Computed values

Crystal & Symmetry & Case & Theory & Result \\
\hline
CoIrMoW & Pmmm & keeping the WMoIrPt lattice & HSE & density of electronic states g(E) within roughly 0.2 eV on either side of the Fermi level 0.514 states/eV per atom; spin polarization near the Fermi level -22.30 %; largest atomic spin magnetic moment 1.795 μ_B \\
L12 Rh3Ta & - & - & GGA-PBEsol & density of electronic states g(E) within roughly 0.2 eV on either side of the Fermi level 0.518 states/eV per atom; ⟨vF⟩ 5.381 10⁵ m/s \\